Formula, Symmetry, System, Theory, Calculated electronic band gap [eV], experiment
Li2KSb, Pmmn, -, DFT-PBEsol, 0.92, -
TiHfAs, I4/mmm, -, DFT-HSE06, 0.00, -
Si2GeSn, Fmm2, -, DFT-PBEsol, 0.00, -
AlGa2PAs2, Imm2, -, DFT (LDA), 1.15, -
SnHf5Sb2, I4/mcm, "(101) facet, film thickness 7.5 Å", DFT-HSE06, 0.00, -
PbMg2S3, P-3m1, "(11-20) facet, film thickness 3.8 Å", DFT-HSE06, 3.55, -
Ga2SiS, I-42d, "(110) facet, film thickness 11.7 Å", DFT-HSE06, 1.61, -
GaLiSi2O6 clinopyroxene, C2/c, "(001) facet, film thickness 7.4 Å", DFT-HSE06, 3.91, -
CuPtZr4, P4/mmm, "(110) facet, film thickness 9.3 Å", DFT-PBEsol, 0.00, -
Gd2S3-type yttrium oxide, -, "(001) facet, film thickness 12.8 Å", DFT-PBEsol, 2.48, bulk Y2O3 (Ia-3): band gap 5.6 eV (approximate value)
Al3CuLiNiZr3, P-62c, -, DFT-r2SCAN, 0.00, -
Pt4RuW5, P4/mmm, "(101) facet, film thickness 10.8 Å", DFT-HSE06, 0.00, -
TaMg2N3, C2/c, "(110) facet, film thickness 14.9 Å", DFT-HSE06, 2.93, -
Y2Ir3Ga, P63/mmc, "(10-10) surface, 9.5 Å film", HISS, 0.00, -
Zn3S2Te, P63mc, "(10-10) surface, 6.8 Å film", DFT-r2SCAN, 0.98, -
Al3IrTa2, P63/mmc, "(10-10) facet, film thickness 8.9 Å", r2SCAN+D3(BJ)-ATM+SOC, 0.00, -
WAl2O6, P-31m, "(11-20) facet, film thickness 9.5 Å", revTPSS, 2.66, -
InZn2Mg3, P4/mmm, "(110) facet, film thickness 4.6 Å", DFT-HSE06, 0.00, -
Al8CuRh2, C2/m, "(010) facet, film thickness 13.6 Å", DFT-r2SCAN, 0.00, -
RhInF6, C2/m, "2D slab, thickness 1 layer", HSE06+D3, 3.98, -
AlGa2Pt2, P-3m1, -, r2SCAN+SOC, 0.00, -
Ti3YO6, R3, -, DFT-HSE06, 0.00, -
TaRh2, Cmcm, -, DFT-HSE06, 0.00, -
AgPt2Mo, P4/mmm, -, PBEsol+DMFT, 0.00, -
ReRa2AgS4O2, I4/mmm, -, SCAN, 0.00, -
Zn3PbSSe3, Pmm2, -, DFT-PBEsol, 0.58, -
ZnMg2N2, I4/mmm, "(110) facet, film thickness 13.3 Å", r2SCAN+D3(BJ)-ATM, 1.16, -
HfTiVTa2C5, Pm, -, DFT-HSE06, 0.00, -
Sr4PSbI2, P2/m, -, DFT-HSE06, 1.75, -
Ni5Pt4Mn, P4/m, "(110) facet, film thickness 8.4 Å", EV93, 0.00, -
L12 Pt3In, Pm-3m, "(311) surface, 7.2 Å film", r2SCAN+SOC, 0.00, "bulk Pt3In (Cu3Au type, Pm-3m): band gap 0 eV (a metal, no gap)"
MgSbSe2I, C2/m, -, HISS+SOC, 2.05, -